At the r2SCAN+rVV10 level, trigonal Li2SnTe2 (P-3m1) shows an enthalpy of formation of -0.79 eV per atom.
According to r2SCAN, Pb4Sn(CO3)5 (P1) has an enthalpy of formation of -1.45 eV per atom.
According to r2SCAN+rVV10, orthorhombic TaMoTe4 (Pmn21) has an enthalpy of formation of -0.36 eV per atom.
According to r2SCAN+rVV10, rhombohedral KTiO2 (R-3m) has an enthalpy of formation of -2.65 eV per atom.
According to r2SCAN, orthorhombic Zn2(NH2)As (Cmcm) has an enthalpy of formation of -0.23 eV per atom.
At the r2SCAN+rVV10 level, monoclinic LaLuW2N6 (Pc) shows an enthalpy of formation of -1.23 eV per atom.
According to r2SCAN, rhombohedral LuCuS2 (R3m) has an enthalpy of formation of -1.50 eV per atom.
At the r2SCAN level, rhombohedral ErNb3C4 (R-3m) shows an enthalpy of formation of -0.64 eV per atom.
According to r2SCAN, rhombohedral Li4CaBi2 (R-3m) has an enthalpy of formation of -0.77 eV per atom.
According to r2SCAN+rVV10, orthorhombic RhReAs2Te2 (P21212) has an enthalpy of formation of -0.33 eV per atom.
According to r2SCAN+rVV10, rhombohedral Cs2K2ZnSb2 (R-3m) has an enthalpy of formation of -0.55 eV per atom.
According to r2SCAN+rVV10, trigonal Sc2NCl2 (P-3m1) has an enthalpy of formation of -2.34 eV per atom.